Simulation summary

Ru (space group P63/mmc), cleavage through a sheet of Co on Ru sites in the (0001) plane, 7.9 Co per nm² or 1 per 2 primitive cells of the plane, neutral cell, cut between atomic planes 2.13 Å apart by r²SCAN (remark: this method missed its lab check) → change in relaxed work of separation per Co atom (bulk-to-surface segregation energy, negative if embrittling) -0.37 eV, relative change in relaxed cleavage energy compared with the pristine crystal -8.1 %